- Mg$_{4}$Mn$_{4}$Si$_{3}$Ge (space group I4mm, no. 107), +1% [110] uniaxial strain: HISS (remark: not the ground state) magnetic moment 1.44 μ_B/atom